| Formula | Space group | Case | Method | Remark | Result |
|---|---|---|---|---|---|
| clean ruthenium (0001) surface | - | bis(cyclopentadienyl)ruthenium adsorbed on a full inhibitor layer of acetic acid (bound by AcOH → C2H3O2* + ½ H2; 7.6 per nm²), less one molecule per cell,, cell footprint 1.57 nm² | transition-state theory on rev-vdW-DF2//r2SCAN+rVV10 | not checked against measurements; with estimated vibrations | 150 °C rate constant for desorption as the intact molecule, as log10(k/s⁻¹) 12.9 |
| o-Hf0.5Zr0.5O2 (Pca2₁, polar) with 1.56% of O sites vacant and uncompensated | - | zero stress, one Hf16Zr16O63 special quasirandom structure (SQS) | r2SCAN+rVV10 | - | mass density ρ 8.264 g/cm³; effective frequency of the polar lattice vibrations 312 cm⁻¹ |
| SiH3SiHSiH3* → SiH3SiH* + SiH3* on Si-terminated TaSi2(10-12) | - | - | RPBE//rev-vdW-DF2 | an adsorbate has partly split; the saddle has no imaginary mode on a rigid slab; the saddle is mainly another motion than the bond's breaking; further bonds break past the saddle | Ea from the adsorbed reactant 0.23 eV |
| low-density amorphous structure of InGaZnO4 at 4.75 grams per cubic centimetre | - | Ga atom (bonded to 4 O at 1.82 to 1.97 Å), quenched, defect-free, sample ID 1 | r2SCAN meta-GGA | such values missed their lab check; a learned potential made the glass | ⁷¹Ga quadrupole coupling constant (C_Q) 18.9 MHz; ηQ 0.41 |
| an adlayer of CN on Ir(111) | - | 1.03 nm² cell | optB88-vdW//rev-vdW-DF2 | - | mean formation energy per adsorbate at 1.0 per nm², referenced to CH4(g), NH3(g) and H2(g) 2.37 eV; mean formation energy per adsorbate at 1.9 per nm², referenced to CH4(g), NH3(g) and H2(g) 2.37 eV; mean formation energy per adsorbate at 3.9 per nm², referenced to CH4(g), NH3(g) and H2(g) 2.41 eV; mean formation energy per adsorbate at 5.8 per nm², referenced to CH4(g), NH3(g) and H2(g) 2.46 eV; mean formation energy per adsorbate at 6.8 per nm², referenced to CH4(g), NH3(g) and H2(g) 2.51 eV; mean formation energy per adsorbate at 7.8 per nm², referenced to CH4(g), NH3(g) and H2(g) 2.59 eV |
| O-deficient site (V_O) with added N close to the a-Al2O3/a-InGaZnO4 interface | - | 0.6 angstroms inside the Al2O3 (amorphous) from interface 1 | HSE06 hybrid DFT | one site in one model; a lower electronic state wasn't relaxed; includes a wider rearrangement of the stack; this method missed its lab check | ε(+3/+2) − E_VBM, a-InGaZnO4 1.44 eV |
| adsorbate-free Cu(111) | - | P atom (bonded to 3 C, and to Cu of the surface) of intact adsorbed PMe3, θ = 1.14 nm⁻² | r2SCAN ΔSCF on r2SCAN+rVV10 geometries | not checked against measurements | core-level P 2p3/2 binding-energy shift (relative to P bonded to 3 C in gaseous PMe3, after adding the adsorbate-free surface's work function) -0.07 eV; initial-state part of the P 2p3/2 shift (relative to P bonded to 3 C in gaseous PMe3, after adding the adsorbate-free surface's work function) 2.49 eV; final-state (screening) part of the P 2p3/2 shift (relative to P bonded to 3 C in gaseous PMe3, after adding the adsorbate-free surface's work function) -2.56 eV |
| H2S on Ge(100)-(2×1) with each dimer atom capped by a single Cl | - | molecular adsorbate, areal density 0.78 nm⁻² | r2SCAN+rVV10 | - | surface deformation energy 0.00 eV; adsorbate distortion energy 0.00 eV; interaction energy (E_int) of the distorted fragments, adsorbate and surface -0.18 eV; nonlocal dispersion component of E_ads -0.09 eV; adsorption-induced change in zero-point energy 0.03 eV; highest harmonic wavenumber of the adsorbate 2712 cm⁻¹ |
| Cu2O | Pn-3m | interstitial N | r2SCAN with HSE06 band edges | a lower state may be missing; spin-orbit coupling matters here, and is left out; the carriers probably lie mostly on the host's atoms | transition level ε(+1/0) measured from the VBM 0.95 eV; donor ionization energy (+1/0) 1.08 eV; acceptor ionization energy (0/-1) 1.36 eV; transition level ε(0/-1) measured down from the CBM 0.67 eV |
| initially unpassivated molybdenum (110) surface with fluorine adsorbed to an areal density of 21.5 atoms/nm² | - | reaction F(g) → F(surface), simulation cell with a 0.84 nm² cross-section parallel to the surface | rev-vdW-DF2//r2SCAN+rVV10 | r2SCAN+rVV10 missed its lab check; a rebuilt layer, which a real surface needn't reach | mean energy of reaction for building up this coverage from zero -4.75 eV |
| gaseous P(O)H2⁺ | - | singlet, cation of: dihydridooxophosphorus | ωB97X-D3(BJ) | - | P-O internuclear distance 1.438 Å; centre-to-ligand P–H distance 1.409 Å; θ_H-P-H 116 deg; H–P–O valence angle 122 deg |
| oxygen vacancy near the a-Al2O3/a-InGaZn4O7 interface | - | a-Al2O3 side, 3.0 Å from interface 2, site with 3 Al nearest neighbors | HSE06 hybrid DFT | one site in one model; one charge is only metastable; includes a wider rearrangement of the stack; not converged with the cell's size; a lower structure may be missing; this method missed its lab check | ε(+2/0) − E_VBM, a-Al2O3 3.15 eV; thermodynamic transition level (+2/0), energy below the conduction band minimum of amorphous Al2O3 2.29 eV |
| Ta2O5 with an amorphous structure | - | one He atom, at the minimum-energy site of one simulation cell, centre 2.62 Å from the closest atom of the guest-free glass, closest contact He···O = 2.65 Å | PBE0-D3(BJ) on r2SCAN+rVV10 geometries | not checked against measurements; a learned potential made the glass | insertion energy (from the gas phase, negative when bound) -0.01 eV |
| polar orthorhombic (Pca21) HfO2 with Pb on 3.12% of the cation sites and compensating vacancies on 1.56% of the O sites | - | zero stress, one Hf31PbO63 special quasirandom structure (SQS) | HSE06 hybrid DFT | not checked against measurements | VRH bulk modulus 205 GPa; modulus of rigidity (Hill average) 111 GPa |
| gas-phase reaction cyclo[C(CH2CH3)CH2CH2CHCHCH] → cyclo[C(CH2)CH2CH2CHCHCH] + CH3 | - | - | RPBE//PBE0-D3(BJ) | - | reaction enthalpy ΔrH at T = 298 K 237.4 kJ/mol |
| the gas-phase reaction Cr(acac)3 → Cr(acac)2 + acac | - | acac: acetylacetonato | ωB97M-V//PBE0-D3(BJ) | not checked against measurements | bond dissociation enthalpy at 298 K 315.0 kJ/mol; ΔG (298 K, 1 bar) 247 kJ/mol; ΔG (500 K, 1 bar) 199 kJ/mol; ΔG (700 K, 1 bar) 152 kJ/mol |
| dissociation of adsorbed CH2C(O)CHC(C)O into adsorbed CH2C(O)CHCC and O on Co(0001) | - | - | RPBE//rev-vdW-DF2 | - | Ea from the adsorbed reactant 1.08 eV |
| the aqueous cleavage of the Si-O bond of Si(OH)3-OH by HF | - | no further explicit waters, etchant at 1 mol/L, an alternative to the lowest path found, associative path | PBE0-D3(BJ)/SMD//B3LYP-D4 | this method missed its lab check | Gibbs energy of activation at 25 °C taken as the largest increase from the reactants or any preceding minimum 97.3 kJ/mol |
| wurtzite GaN | P6_3mc, no. 186 | rhodium atom occupying a gallium lattice site, M_tot = 2 μ_B at q = 0, M_tot = 3 μ_B at q = -1 | DD-r2SCAN | such values missed their lab check | vertical emission energy for recombination of a conduction band electron with the defect in charge state 0 0.88 eV; vertical optical transition energy for electron ionization at q = -1 2.19 eV; vertical luminescence energy for valence-band hole capture, initial defect charge -1 1.50 eV; vertical absorption energy for exciting a valence band electron to the defect at charge 0 2.81 eV |
| Si(111), with one F on each top Si atom | - | etch step (*Si)3Si• + CH3F(g) → (*Si)3SiF + CH3(g) (the dangling bond taking F from CH3F), 1.15 nm² cell | RPBE//r2SCAN+rVV10 | r2SCAN+rVV10 missed its lab check on barriers; its electronic state is in doubt; semilocal DFT tends to lower or remove radicals' barriers | activation energy from the adsorbed state 0.60 eV; TS energy relative to separated reactants 0.67 eV; reverse activation energy from the adsorbed products 1.26 eV; max_(i<j) (Ej − Ei) along the reaction path, including desorption 0.67 eV |
| gas-phase WO(OH)2 fragmenting into W(OH)2 and atomic oxygen | - | - | B2GP-PLYP-D3(BJ)//ωB97X-D3(BJ) | not checked against measurements; a ground state's spin is unsure | bond dissociation energy at 0 K 7.71 eV |
| H adatom on bare TiN(100) | - | - | transition-state theory on r2SCAN+rVV10 | this method missed its lab check on barriers; the program warned about an electronic state | site-to-site jump frequency per path along the easiest direction at 25 °C 6400 s⁻¹; site-to-site jump frequency per path along the easiest direction at 100 °C 450000 s⁻¹; site-to-site jump frequency per path along the easiest direction at 250 °C 5.9e+07 s⁻¹; site-to-site jump frequency per path along the easiest direction at 400 °C 8.9e+08 s⁻¹ |
| amorphous Al2O3 with 7.2 F per nm² | - | reaction Ru(tmm)(CO)3 → Ru(tmm)(CO)2* + CO (Ru(tmm)(CO)3 = tricarbonyl(trimethylenemethane)ruthenium), 1.11 nm² cell, gas at 10 Pa | transition-state theory on HSE06-D3(BJ)//r2SCAN+rVV10 | r2SCAN+rVV10 missed its lab check on sticking probabilities; one patch of a glass that a learned potential made; the slab has a lower form | base-10 logarithm of the per-site net rate in s⁻¹ at 150 °C, assuming no competing reactions -9.0; base-10 logarithm of the per-site net rate in s⁻¹ at 250 °C, assuming no competing reactions -7.5; base-10 logarithm of the per-site net rate in s⁻¹ at 350 °C, assuming no competing reactions -6.4; base-10 logarithm of the per-site net rate in s⁻¹ at 450 °C, assuming no competing reactions -5.6 |
| solid Cu4(hmds)2(C7H16N3)2 (C7H16N3 has SMILES CCN(CC)C(=[N-])N(C)C) | - | molecular crystal, space group Pc, 2 formula units per primitive cell | rev-vdW-DF2 | - | average copper–nitrogen bond length 1.872 Å; mean bridged Cu-Cu distance 2.683 Å; shortest intermolecular H···H distance 2.05 Å; closest intermolecular C···H contact 2.79 Å; closest intermolecular N···H contact 2.85 Å |
| hydroxylated MgO(111), with 13.1 bridging OH per nm² | - | reaction O-Mg(C5H5)* + H2O → O-Mg(OH)* + CpH (co-reactant's ligand exchange; following O-H* + MgCp2 → O-Mg(C5H5)* + CpH; the grafted Mg is bonded to one O and two OH of the surface), 0.91 nm² cell | r2SCAN+rVV10 | not checked against measurements | ΔE_ads before reaction (negative if bound) -0.78 eV; energy change on going from the separated reactants to the separated products 0.37 eV; reaction energy excluding product desorption (separated reactants to adsorbed products) 0.00 eV; energy of desorption of the gaseous product 0.37 eV |
| gas-phase reaction Sn(NEt2)2 → Sn(NEt2) + NEt2 | - | - | a collision-limit estimate on ωB97M-V//PBE0-D3(BJ) | not checked against measurements | log10 of an upper bound on the high-pressure rate constant in s⁻¹ at 200 °C -6.4; log10 of an upper bound on the high-pressure rate constant in s⁻¹ at 300 °C -1.7; log10 of an upper bound on the high-pressure rate constant in s⁻¹ at 400 °C 1.5 |
| amorphous In-Ga-Zn-O (In:Ga:Zn = 2:1:1) | - | In atom (bonded to 4 O at 2.04 to 2.16 Å), quenched, defect-free, sample ID 3 | r2SCAN with semicore states | such values missed their lab check, which had only other elements; a learned potential made the glass; the sign means little, as η is near 1 | quadrupole coupling constant C_Q of ¹¹⁵In -284 MHz |
| aqueous Ti(OH)2F-OTi(OH)3 | - | before any attack on the bond shown by the dash | B3LYP-D4/C-PCM | - | Ti–O distance to the leaving group 1.784 Å |
| the gas-phase dissociative electron attachment e⁻ + NbCl5(PH3) → NbCl4(PH3)⁻ + Cl | - | - | ωB97M-V//ωB97X-D3(BJ) | not checked against measurements; far from the other functionals | thermochemical onset at 0 K 0.11 eV |
| CF3 adsorbed on bare TiSi2(001), Strukturbericht type C54 | - | molecular adsorbate, areal density 0.64 nm⁻² | r2SCAN+rVV10 | the thin slab distorts; the surface is metastable, as it has a lower form | Bader charge on the adsorbate (net, positive for electron loss) -0.88 e; ΔΦ 0.15 eV; unsigned net spin moment of the adsorbate by Hirshfeld population analysis 0.00 μ_B |
| antipolar orthorhombic (Pbca) Hf0.5Zr0.5O2 with Y on 3.12% of the cation sites, Ga on 3.12% of the cation sites and compensating vacancies on 1.56% of the O sites | - | stress-free, one quasi-random Hf15Zr15YGaO63 cell | HSE06 on r2SCAN+rVV10 geometries | not checked against measurements | relative energy with respect to the ferroelectric Pca2_1 phase -8.3 meV per formula unit |
| gas-phase dissociation nHexNH2 → CH3CH2CH2CH2CH2 + CH2NH2 | - | parent molecule: hexylamine | ωB97M-V//ωB97X-D3(BJ) | not checked against measurements | bond dissociation energy at 0 K 3.44 eV |